PET-OMAD-S (machine-learned potential) predicts that ordered Zr0.8Ti0.2Zn in P4/mmm, no. 123 (remark: without LO-TO splitting) has an ω_max(Γ) of 225 1/cm.
DFT-PBEsol predicts that MgCdZnSe3 in P3m1, no. 156 (remark: without LO-TO splitting) has an ω_max(Γ) of 298 1/cm.